Calculated properties

Task: estimate the DFT (PBE) result for In₂GaAlP₄ (Pm).
Answer: mean atomic volume 23 A^3/atom